Computed values

Formula	Symmetry	System	Method	Remark	Result
germanium (Ge)	Fd3̄m, cubic	ordered alloy with As on 1 of 16 Ge sites, neutral Ge₁₅As supercell, space group F4̄3m, (111)[112̄] shear, all other stress components relaxed	r2SCAN	-	shear stress (true) at 38.5% applied shear strain 5.55 GPa; shear stress (true) at 42% applied shear strain 5.44 GPa
iron (Fe)	Im3̄m, cubic	sheared along [1̄1̄1] on (123), cell otherwise free to relax	PBEsol	functionals differ widely for this metal	shear stress (true) at 1.4% applied shear strain 1.24 GPa; shear stress (true) at 3.5% applied shear strain 2.95 GPa; shear stress (true) at 7% applied shear strain 5.48 GPa; shear stress (true) at 10.5% applied shear strain 7.36 GPa; shear stress (true) at 14% applied shear strain 8.33 GPa; shear stress (true) at 17.5% applied shear strain 8.86 GPa
aluminum antimonide (AlSb)	F4̄3m, cubic	sheared along [1̄1̄2] on (111), cell otherwise free to relax	PBEsol	-	shear stress (true) at 21% applied shear strain 5.67 GPa; shear stress (true) at 24.5% applied shear strain 6.22 GPa; shear stress (true) at 25.8% applied shear strain 6.29 GPa; shear stress (true) at 28% applied shear strain 6.15 GPa; shear stress (true) at 31.5% applied shear strain 5.19 GPa
In	I4/mmm	body-centred tetragonal structure, in shear on (011) along [1-11], other stresses relaxed	PBEsol	in r2SCAN the structure is unstable, or nearly so, even before it's strained; so low a stress is rough, and there may be a later peak	shear stress (true) at 19.2% applied shear strain 0.61 GPa; shear stress (true) at 21% applied shear strain 0.56 GPa; shear stress (true) at 24.5% applied shear strain 0.46 GPa